Calculated properties

In2B6N5P3 (P3m1) / r²SCAN / density of states within about 0.4 eV of the Fermi level: 0.054 states/eV per atom
trigonal In3AsSb2 (P-3m1, no. 164), P3m1 order with 33% unlike pairs / HSE06 (remark: doubtful: a label or description may not fit the structure that was computed) / density of states within about 0.4 eV of the Fermi level: 0.432 states/eV per atom
Ba3La6CoRu2 (P-31m) / vdW-DF-cx / density of states within about 0.4 eV of the Fermi level: 0.976 states/eV per atom
triclinic TaNb2MoC4 (P1, no. 1), P1 order / r²SCAN (remark: doubtful: the cells may differ in a second way, such as a distortion that only some of them made, so their differences needn't come from the stated change) / density of states within about 0.4 eV of the Fermi level: 0.283 states/eV per atom / energy relative to the C2/m order: -7.867 meV/atom
monoclinic TiTaO4 (C2/m, no. 12) / LDA / density of states within about 0.4 eV of the Fermi level: 0.443 states/eV per atom / spin polarisation near the Fermi level: 0.27 % / largest spin moment on one atom: 0.299 μB
VCrP (P-31m) / optB86b-vdW / density of states within about 0.4 eV of the Fermi level: 0.587 states/eV per atom
ScHf2Ru9 (R-3m) / OFR2 / density of states within about 0.4 eV of the Fermi level: 1.182 states/eV per atom
orthorhombic Sc8Ru6CoRh (Cmmm, no. 65), +4.5% uniaxial strain along [010] / r²SCAN / density of states within about 0.4 eV of the Fermi level: 0.707 states/eV per atom / energy relative to the unstrained cell: 19.95 meV/atom / uniaxial stress, positive in tension: 8.500 GPa
CoNiGa2 (P4/mmm), P4/mmm order with 33% unlike pairs / MVS / density of states within about 0.4 eV of the Fermi level: 0.479 states/eV per atom
tetragonal Ta2TiWCo8 (P-4m2, no. 115), at 8 GPa / LAK (remark: doubtful) / density of states within about 0.4 eV of the Fermi level: 0.877 states/eV per atom / spin polarisation near the Fermi level: -3.26 % / largest spin moment on one atom: 1.661 μB
Zr8CoNiGa2 (P422) / r²SCAN / density of states within about 0.4 eV of the Fermi level: 1.206 states/eV per atom / elastic constant C11: 167.7 GPa / elastic constant C12: 105.6 GPa / elastic constant C13: 83.97 GPa / elastic constant C33: 148.4 GPa / elastic constant C44: 14.59 GPa
monoclinic Mo3VS2Se6 (Pm, no. 6), -1.2% biaxial strain in the (001) plane / rev-vdW-DF2 / density of states within about 0.4 eV of the Fermi level: 0.317 states/eV per atom / energy relative to the unstrained cell: 3.780 meV/atom / mean in-plane stress, positive in tension: -2.676 GPa